Calculated properties

With HSE06, we obtain for interstitial carbon near the interfaces of SiO2 on the polar basal faces of 4H-SiC (depth 0.9 Å in a-SiO2 from interface 2 with the C face (000-1) of 4H-SiC, bonding 2O+1Si (charge +1) and 2O+2Si (charge -2)) (remark: one site in one model; one charge is only metastable; includes a wider rearrangement of the stack; the defect moves or rebonds away from this site; this method missed its lab check) a +1/0 trap level above the valence band edge of 4H-SiC of -0.32 eV, an E_CBM − ε(+1/0) in 4H-SiC of 3.45 eV, a thermodynamic charge-state transition energy (+1/0) measured from the valence band top of amorphous SiO2 of 1.99 eV and an E_CBM(a-SiO2) − ε(+1/0) of 5.48 eV.
With HSE06 on r2SCAN geometries, we obtain for a Zn atom (bonded to 4 O; 2.59 Å from the defect) at interstitial H (charge -1; as H on metal; nearest metals In at 1.8 Å, Zn at 2.3 Å, Zn at 2.6 Å, Zn at 2.7 Å and In at 3.2 Å) in amorphous indium zinc oxide with an atomic In:Zn ratio of 1:1 (remark: such values missed their lab check; a learned potential made the glass; usually not the lowest form at this charge) a QCC C_Q for Zn-67 of -21.1 MHz.
With r2SCAN, we obtain for fluorine trapped by the zirconium vacancy in cubic ZrN [Fm-3m, cubic] (F neighboring 3 Zr and 4 N, vacancy creation included, reference states: F2(g) for added F, elemental zirconium for removed Zr) (remark: not checked against measurements) a dissolution energy neglecting zero-point vibrations of 0.84 eV and an E_sol (with ZPE) of 0.88 eV.
With r2SCAN ΔSCF, we obtain for an O atom (of a hydroxyl; neighbours Zn at 2.05 Å (which has 4 O), In at 2.10 Å (5 O), Zn at 2.10 Å (4 O); H at 1.042 Å; 1.04 Å from the defect) at interstitial H (charge +1; as a hydroxyl; nearest metals Zn at 2.5 Å, In at 2.6 Å, Ga at 2.6 Å, Zn at 2.6 Å and Zn at 2.8 Å) in low-density a-InGaZnO4 model with ρ = 4.75 g·cm⁻³ (remark: a learned potential made the glass; includes a lasting rearrangement of the glass; without the cell's charged background, about 0.2 eV higher per unit of positive charge) an oxygen 1s core-level binding energy minus its mean value in the film without defects of 0.92 eV.
Calculations on the band of the symmetric Si-C stretch of CH3 bonded to Si (one mode per cell) at the reacting site after the step Si-H* + SiMe3(NMe2) → Si-SiMe3* + HNMe2 on H/Si0.5Ge0.5(100)-(2×1) with two H per dimer (one on each atom) (cell area 1.2 nm²) with r2SCAN+rVV10 (remark: one random arrangement of the alloy; the product may have lower forms) yield a wave number (harmonic) of 625 cm-1 and an ω_harm (D in place of H) of 560 cm-1.
With HSE06 at r2SCAN's lattice, we obtain for the Sn–Si complex (Sn_Hf–Si_Hf) in monoclinic HfO2 (q = 0, point group C1) an average distance between the defect Si atom and 4 neighboring O atoms of 1.663 Å.
Calculations on the reaction [C5H4N]* + Ru(EtCp)2 → EtCp* + [C5H4N]Ru(EtCp)* (Ru(EtCp)2 = bis(ethylcyclopentadienyl)ruthenium) at a full inhibitor layer of pyridine (bound by pyridine → C5H4N* + ½ H2; 4.7 per nm²) on clean (110) facet of W (A = 1.48 nm², P = 10 Pa) with transition-state theory on r2SCAN+rVV10 (remark: not checked against measurements; from a constrained structure, not a true saddle; with estimated vibrations) yield a log10 of the frequency factor for reaction of the adsorbed molecule in s⁻¹ at 250 °C of 12.6 and a common logarithm of the forward reaction rate coefficient (per second, from the adsorbed state) at 250 °C of -40.8.
With transition-state theory on ωB97M-V//r2SCAN+rVV10, we obtain for the reaction O-H* + MoO2Cl2 → O-MoO2Cl* + HCl at a full inhibitor layer of butyl(dimethylamino)dimethylsilane (bound by SiMe2(nBu)(NMe2) + H* → SiC6H15* + C2H7N; 2.7 per nm²), less one molecule per cell, on a-Al2O3 (7.2 OH/nm²) (A = 1.11 nm², P = 10 Pa) (remark: not checked against measurements; one patch of a glass that a learned potential made; the reference layer relaxed to a lower form; the slab has a lower form; with estimated vibrations) a log10 of the net rate per site in s⁻¹ at 250 °C, ignoring competing reactions of 0.5, a log10 of the net rate per site in s⁻¹ at 400 °C, ignoring competing reactions of 0.1 and a log10 of the net rate per site in s⁻¹ at 550 °C, ignoring competing reactions of -0.1.
With a mean-field microkinetic model on RPBE//rev-vdW-DF2 (worse than guessing on published processes), we obtain for thermal ALD of Mo on Mo(110) from MoHCp(CO)3, then N2O (doses: 10 Pa for 2 s then 100 Pa for 10 s, with 5 s purges) (remark: this model missed its lab check; the model has no sink for the precursor's carbon, so any that stays limits growth; saturation is unsure, as dense layers rebuild the surface; self-limited growth; growth that counts as self-limited may still rise with the dose) a net Mo growth per cycle at 400 °C of 3.1 atoms/nm².
Calculations on gold cluster (n = 4) on a bare WC(0001) substrate with an tungsten-terminated surface (energetically best arrangement flat on the substrate) with r2SCAN+rVV10 yield a shortest Au-Au bond length in the cluster of 2.86 Å, a minimum distance to surface W atoms of 2.66 Å, a Bader charge transfer from the cluster to the support (positive when the cluster loses electrons) of -2.03 e, a sum of the Hirshfeld spin moments of the cluster atoms of 0.0 μ_B and a binding energy of the cluster to the surface, relative to the free cluster in the same frozen geometry (positive if bound) of 10.78 eV.
Calculations on Co(iPr-dad)2 adsorbed on Si-terminated CoSi2(111) (iPr-dad: 1,4-diisopropyl-1,4-diazabutadiene) with detailed balance with unit sticking on rev-vdW-DF2 (remark: this method missed its lab check on binding energies) yield a log10 of the thermal desorption rate constant k_des in s⁻¹ at 200 °C of 5.4, a log10 of the thermal desorption rate constant k_des in s⁻¹ at 300 °C of 8.0 and a log10 of the thermal desorption rate constant k_des in s⁻¹ at 400 °C of 9.7.
Calculations on Al diffusing by the vacancy mechanism in tetragonal TaTiN2 [I41/amd, tetragonal] (ordered alloy, substitutional on the N site, paired with a N vacancy) with optB86b-vdW on r2SCAN geometries (remark: not checked against measurements; activation energies built on it missed their lab check) yield an energy barrier for migration parallel to [010] of 1.84 eV, an upper-bound activation energy for migration in three dimensions of 1.84 eV and a highest transition-state energy among the impurity hops, referenced to the ground-state impurity–vacancy complex of 1.02 eV.
Calculations on the aqueous conversion of [InF3(OH)(H2O)2]⁻ (octahedral, singlet) to [InF3(OH)]⁻ (tetrahedral, singlet) (H₂O(l) used to balance the equation) with PBE0-D3(BJ)/SMD//B3LYP-D4 with no outer waters (remark: not checked against measurements) yield a change in standard Gibbs free energy at 25 °C of -3.5 kJ/mol.
With r2SCAN+rVV10, we obtain for perovskite CaHfO3 ((111) film at -2% biaxial strain, space group P21/c) (remark: not checked against measurements) an O contribution to the valence band maximum of 0.94, a Hf contribution to the valence band maximum of 0.05, a Hf contribution to the conduction band minimum of 0.83, a Ca contribution to the conduction band minimum of 0.10 and an O contribution to the conduction band minimum of 0.08.
With optB86b-vdW, we obtain for a bilayer of MoSSe (Se-Mo-S from the bottom) on MoSSe (S-Mo-Se from the bottom) in AbA BaB stacking (stacking listed bottom to top, anions in uppercase) (remark: not checked against measurements; sensitive to the choice of valence shells) an interlayer gap Δz between the interfacial atomic planes of 3.200 Å.
With transition-state theory on rev-vdW-DF2//r2SCAN+rVV10, we obtain for the etch step (*Si)3Si• + BCl3(g) → (*Si)3SiCl + BCl2(g) (the dangling bond taking Cl from BCl3) on Si(111) covered by 1 ML F (one per top Si atom) (1.15 nm² surface cell) (remark: r2SCAN+rVV10 missed its lab check on barriers; semilocal DFT tends to lower or remove radicals' barriers; the products lie above the transition state) a log10 of the rate per vacant site in s⁻¹ for barrier crossing from the gas phase, 1 Torr and 25 °C of -10.3, a log10 of the rate per vacant site in s⁻¹ for barrier crossing from the gas phase, 1 Torr and 250 °C of -4.8, a log10 of the rate per vacant site in s⁻¹ for barrier crossing from the gas phase, 1 Torr and 600 °C of -1.7, a lg(k/s⁻¹) at 25 °C, reactant already adsorbed of -3.5, a lg(k/s⁻¹) at 250 °C, reactant already adsorbed of 3.5 and a lg(k/s⁻¹) at 600 °C, reactant already adsorbed of 7.2.